DFT results

Q: What does r²SCAN give for skutterudite Co2Ge3S3?
A: The ε(0) is 22.0.

Q: What does r2SCAN and HSE06 give for Gd4 K2 Na2 Nb2 O13 (C2/c)?
A: The ε(0) is 12.6.

Task: estimate the r2SCAN+rVV10 and PBEsol+U result for Ca1 Mn1 Sr1 Te3 (Cmcm).
Answer: ε(0) 12.8

Task: estimate the r2SCAN and r2SCAN+rVV10 result for K3 S4 Sb1 (I-43m).
Answer: ε(0) 7.3

Q: What does r2SCAN+U and HSE06 give for NaFePO4 (Pnma)?
A: The ε(0) is 10.5.

Task: estimate the PBEsol+U result for Fe1 O4 P1 (Cmcm).
Answer: ε(0) 14.7

Task: estimate the r2SCAN and r2SCAN+rVV10 result for Sr2MgBiP (Cmc21).
Answer: ε(0) 16.6

Q: What does r2SCAN and HSE06 give for Ag1 Hf2 O8 Te1 (Cmmm)?
A: The ε(0) is 17.0.

Q: What does r2SCAN and r2SCAN+rVV10 give for GeAs2 (Pbam)?
A: The ε(0) is 13.1.

Task: estimate the r2SCAN+U and HSE06 result for Ba1 F4 O1 V1 (Fdd2).
Answer: ε(0) 13.2

Task: estimate the r2SCAN and r2SCAN+rVV10 result for As1 In3 Se3 (Cm).
Answer: ε(0) 13.3

Task: estimate the r2SCAN+U+rVV10 and HSE06 result for F4 Mn1 (P2_1/c).
Answer: ε(0) 4.8